HfTi4C5 in R-3m, neutral C vacancy (site 1 of 3), 40-atom cell, from the pure elements
functional: hybrid DFT (HSE06)
remark: doubtful: it includes the strain energy of another functional's geometry
defect formation enthalpy ΔHf: 1.13 eV

Ba₄CuZn(1 1 0) surface in #123, film thickness 11.3 Å
functional: DFT (r2SCAN)
specific surface energy: 0.38 J m-2

hexagonal magnesium diboride(101̄1) surface, film thickness 10.6 Å
functional: optB86b-vdW
electronic density of states near the Fermi level (within about 0.2 eV): 0.264 states/eV per atom

Pt3Ag2 in R-3m, (10-11) surface, 9.6 Å film
functional: hybrid DFT (HSE06)
computed band-gap energy: 0.00 eV

BaOsFeO₆ in #149
functional: DFT (PBEsol)
remark: doubtful
c33: 110.9 GPa
c44: 35.07 GPa
Poisson's ratio (Hill): 0.332
aggregate compressional wave velocity VP: 4.953 km s⁻¹
vt (polycrystal): 2.482 km s⁻¹
θD from the mean sound velocity: 344.6 K

In5P4Sb in Imm2, (100) surface, 8.5 Å film
functional: hybrid DFT (HSE06)
computed Eg^dir: 1.821 eV

In4AlP3As2 in I-4m2
functional: hybrid DFT (HSE06)
computed band-gap energy: 1.41 eV

Ba₆Mg₆As₅PH₆ in #157
functional: DFT (PBEsol)
formation energy from the elements: -0.85 eV per atom

In₄SbTe₃ in #139, Se-on-Te substitution (site 2 of 2), 1-in-12 replacement
functional: DFT (PBEsol)
ΔE_sub: -0.30 eV

BaSr, slab cut parallel to the (101̄0) plane, roughly 11 Å in thickness, outermost Ba sites occupied by Eu
functional: rMS-RPBEl
electronic density of states near the Fermi level (within about 0.2 eV): 1.439 states/eV per atom
spin polarisation near the Fermi level: 13.34 %
maximum local spin moment: 6.837 μ_B

Sc2Co2Zn in Immm
functional: vdW-DF2
remark: doubtful: it includes the strain energy of another functional's geometry
formation energy from the elements: -0.40 eV per atom

KPrTe₂ in #166
functional: DFT-LDA
electronic density of states near the Fermi level (within about 0.2 eV): 3.444 states/eV per atom
mean carrier speed at the Fermi energy: 0.253 10⁵ m/s
spin polarisation near the Fermi level: 100 %
maximum local spin moment: 2.070 μ_B

SnPtGe in #216
functional: DFT (PBEsol)
remark: without LO-TO splitting
highest-frequency Γ mode without LO–TO splitting: 159 cm^-1

MgCd₂STe₂(0 1 0) surface in #8, film thickness 11.0 Å
functional: PET-MAD-S 1.6 (machine-learned potential)
specific surface energy: 0.34 J m-2

Pd₃Au₁₂In in #123, Ni-on-Pd substitution (site 1 of 2), 1-in-6 replacement
functional: DFT (PBEsol)
ΔE_sub: 0.70 eV

Ga₄AlP₃As₂ in #160, Cd-on-Ga substitution (site 1 of 4), 1-in-16 replacement
functional: r2SCAN+D4
remark: doubtful: the moment doesn't fit the electron count, so bands are partly filled on this k-mesh
net spin magnetic moment per cell: 0.556 μ_B
maximum local spin moment: 0.093 μ_B

Hf₄Zr₄Mo₃WIr₄ in #215
functional: PET-MAD-S 1.6 (machine-learned potential)
formation energy from the elements: -0.54 eV per atom

Zr₅P₂Se₄ in #12
functional: HSE06+D3(BJ)
electronic density of states near the Fermi level (within about 0.4 eV): 0.228 states/eV per atom

antiperovskite Sc₃InN, Sr-on-In substitution, 1-in-8 replacement
functional: SG4
ΔE_sub: 5.99 eV

Sc3MnC3 in Cmcm
functional: hybrid DFT (HSE06)
remark: doubtful: it includes the strain energy of another functional's geometry
formation energy from the elements: -0.29 eV per atom

ScZr₂Zn₅(1 0 0) surface in #139, film thickness 4.4 Å
functional: DFT-LDA
vacuum work function: 3.73 eV

LaRuCoB2 in I-4m2
functional: hybrid DFT (HSE06)
remark: doubtful: it includes the strain energy of another functional's geometry
formation energy from the elements: -0.44 eV per atom

2H-copper(I) aluminate, Ru-on-Al substitution, doped with 5.56% ruthenium
functional: hybrid DFT (HSE06)
computed E_gap (HOMO-LUMO): 2.292 eV
net spin magnetic moment per cell: 1 μ_B
maximum local spin moment: 0.728 μ_B

CaCdPH in P63mc, (11-20) surface, 6.3 Å film
functional: r2SCAN+D3(BJ)-ATM
conduction band minimum below the vacuum level: 3.05 eV

Rb₂LiAlH₆(1 1 0) surface in #225, film thickness 8.4 Å
functional: TM
remark: doubtful: it includes the strain energy of another functional's geometry
specific surface energy: 0.49 J m-2

Mg₂HfTiN₄ in #10
functional: hybrid DFT (HSE06)
computed widest band gap in the vicinity of the Fermi level: 1.591 eV
computed E_gap (HOMO-LUMO): 1.591 eV

SnTe₃(1 0 0) surface in #129, film thickness 8.8 Å
functional: DFT (r2SCAN)
remark: doubtful: the cells may differ in a second way, such as a distortion that only some of them made, so their differences needn't come from the stated change
vacuum work function: 4.54 eV

magnesium nitride(112̄0) surface in #167, film thickness 10.8 Å
functional: PBEsol+D3(BJ)
ionization potential (IP): 3.01 eV

NiAl2 in I4/mmm, (100) surface, 8.0 Å film
functional: hybrid DFT (HSE06)
electronic density of states near the Fermi level (within about 0.2 eV): 0.483 states/eV per atom

Co₂PtPdSi₂ in #99
functional: DFT (PBEsol)
formation energy from the elements: -0.61 eV per atom

Co₄Pd(101̄1) surface in #166, film thickness 6.6 Å
functional: DFT (PBEsol)
electronic density of states near the Fermi level (within about 0.2 eV): 1.141 states/eV per atom
spin polarisation near the Fermi level: -70.55 %
maximum local spin moment: 1.978 μ_B

Fr₂NaAsBr₆(1 1 0) surface in #225, film thickness 15.6 Å
functional: PET-MAD-S 1.6+D3(BJ) (machine-learned potential)
specific surface energy: 0.29 J m-2